Computed values

Within r²SCAN, a neutral V_O center in orthorhombic AlTaO4 (Pbcn, #60) (site 8d at 0.23 0.19 0.08, O-rich) is found to have a formation energy of 7.01 eV. Within r2SCAN+rVV10, a neutral V_Ba center in rhombohedral Ba2Pt (R-3m, #166) (Ba-rich) is found to have a formation energy of 2.56 eV. A neutral V_Ge center in orthorhombic Ag2GeO3 (P212121, #19) (Ge-rich) was studied in r²SCAN (remark: ends as Ag on Ge's site beside a vacancy of Ag), where its formation energy equals 7.61 eV. Within r²SCAN, a neutral V_W center in rhombohedral Gd6WO12 (R-3, #148) (W-rich) is found to have a formation energy of 15.73 eV. A neutral V_As center in rhombohedral ZnAlAsSe (R3m, #160) (As-rich) was studied in r²SCAN (remark: ends as Zn on As's site beside a vacancy of Zn), where its formation energy equals 4.52 eV. A neutral V_Hf center in tetragonal BaHfN2 (P4/nmm, #129) (Hf-rich) was studied in r²SCAN, where its formation energy equals 8.88 eV. A neutral V_Rh center in rhombohedral LaRh3 (R-3m, #166) (site 6c at 0 0 0.33, Rh-rich) was studied in r²SCAN, where its formation energy equals 0.95 eV. Within r²SCAN, a neutral Zn vacancy in Zn2PN3 (Cmc21) (Zn-rich) is found to have a formation energy of 4.60 eV. Within r²SCAN, a neutral V_N center in tetragonal ordered Zr0.5Ti0.5N (P4/mmm, #123) (site 1b at 0 0 0.5, N-rich) is found to have a formation energy of 2.98 eV. Within r2SCAN+rVV10, a neutral V_Sb center in orthorhombic ordered In0.2Al0.8Sb (Imm2, #44) (site 2b at 0 0.5 0.22, Sb-rich) is found to have a formation energy of 3.05 eV. A neutral V_Ga center in trigonal Ti10Ga6C (P-31m, #162) (Ga-rich) was studied in r²SCAN, where its formation energy equals 3.08 eV. A neutral S vacancy in Sr2Cu2ZnO2S2 (I4/mmm) (S-rich) was studied in r²SCAN, where its formation energy equals 3.14 eV. Within r2SCAN+rVV10, a neutral V_O center in beta-PbO (Pbcm, #57) (O-rich) is found to have a formation energy of 3.60 eV. A neutral V_C center in hexagonal Nb2CP (P63/mmc, #194) (C-rich) was studied in r²SCAN, where its formation energy equals 1.25 eV. Within r2SCAN+rVV10, a neutral V_Te center in rhombohedral PbSnTe2 (R-3m, #166) (Te-rich) is found to have a formation energy of 2.17 eV. Within r2SCAN+rVV10, a neutral Cr vacancy in Ba5CrN5 (C2/m) (Cr-rich) is found to have a formation energy of 5.87 eV.